| compound | case | theory | remark | result |
|---|---|---|---|---|
| bare Cu(100) slab | reaction Ru(tmm)(CO)3 → Ru(tmm)(CO)2* + CO* (Ru(tmm)(CO)3 = tricarbonyl(trimethylenemethane)ruthenium) at a full inhibitor layer of (dimethylamino)trimethylsilane (bound by SiMe3(NMe2) → SiC5H14N* + ½ H2; 2.0 per nm²), less one molecule per cell,, supercell area 1.01 nm², p_gas = 10 Pa | transition-state theory on optB88-vdW//r2SCAN+rVV10 | not checked against measurements; the product can fall back, so it assumes a further step that takes 1 s; with estimated vibrations | base-10 logarithm of the per-site net rate in s⁻¹ at 150 °C, assuming no competing reactions 3.4; base-10 logarithm of the per-site net rate in s⁻¹ at 250 °C, assuming no competing reactions 0.3; base-10 logarithm of the per-site net rate in s⁻¹ at 350 °C, assuming no competing reactions -1.8 |
| amorphous HfO2 with 6.7 OH per 100 Å² of surface | MoCl5 adsorbed on a full inhibitor layer of bis(dimethylamino)dimethylsilane (bound by SiMe2(NMe2)2 + H* → SiC4H12N* + C2H7N; 1.7 per nm²), less one molecule per cell,, simulation cell cross-section 1.19 nm² | transition-state theory on r2SCAN+rVV10 | not checked against measurements; its electronic state is in doubt; one patch of a glass that a learned potential made; with estimated vibrations | Arrhenius activation energy of molecular desorption at 400 °C 0.89 eV; log10 of the frequency factor for molecular desorption in s⁻¹ at 400 °C 19.1; log10 of the molecular desorption rate constant in s⁻¹ at 250 °C 10.5; log10 of the molecular desorption rate constant in s⁻¹ at 400 °C 12.4 |
| bare W(110) slab | MoO2Cl2 adsorbed on a full inhibitor layer of aniline (bound by aniline → C6H6N* + ½ H2; 2.7 per nm²), less one molecule per cell,, simulation cell cross-section 1.48 nm² | transition-state theory on optB88-vdW//r2SCAN+rVV10 | not checked against measurements; with estimated vibrations | Arrhenius activation energy of molecular desorption at 400 °C 5.08 eV; log10 of the molecular desorption rate constant in s⁻¹ at 250 °C -30.9; log10 of the molecular desorption rate constant in s⁻¹ at 400 °C -20.0; log10 of the molecular desorption rate constant in s⁻¹ at 550 °C -13.1 |
| bare Ru(10-10) slab | reaction Hf(NMe2)4 → C8H23HfN4* + H* (by C-H scission; Hf(NMe2)4 = tetrakis(dimethylamido)hafnium) at a full inhibitor layer of aniline (bound by aniline → C6H6N* + ½ H2; 3.3 per nm²), less one molecule per cell,, supercell area 0.92 nm², p_gas = 10 Pa | transition-state theory on r2SCAN+rVV10 | not checked against measurements; r2SCAN+rVV10's magnetism here may be an artefact; with estimated vibrations | log10 of the rate constant of the reverse reaction in s⁻¹ at 250 °C 5.5; lg of the reactive collision probability at the surface at 250 °C -3.1 |
| bare TiN(100) surface | tricarbonyl(cycloheptatriene)molybdenum adsorbed on a full inhibitor layer of aniline (bound by aniline → C6H6N* + ½ H2; 4.5 per nm²), simulation cell cross-section 1.78 nm² | transition-state theory on optB88-vdW//r2SCAN+rVV10 | not checked against measurements; with estimated vibrations | log10 of the molecular desorption rate constant in s⁻¹ at 150 °C 11.7; log10 of the molecular desorption rate constant in s⁻¹ at 250 °C 12.9 |
| amorphous SiO2 with 4.1 OH per 100 Å² of surface | reaction [C6H5O3P]H* + MoO2Cl2 → [C6H5O3P]MoO2Cl* + HCl at a full inhibitor layer of phenylphosphonic acid (bound by PhPO3H2 + OH* → PC6H6O3* + H2O; 3.4 per nm²), less one molecule per cell,, supercell area 1.45 nm², p_gas = 10 Pa | transition-state theory on optB88-vdW//r2SCAN+rVV10 | not checked against measurements; a chelated product may be lower; one patch of a glass that a learned potential made; the slab has a lower form; with estimated vibrations | base-10 logarithm of the per-site net rate in s⁻¹ at 250 °C, assuming no competing reactions 3.2; base-10 logarithm of the per-site net rate in s⁻¹ at 400 °C, assuming no competing reactions 2.4; base-10 logarithm of the per-site net rate in s⁻¹ at 550 °C, assuming no competing reactions 1.8 |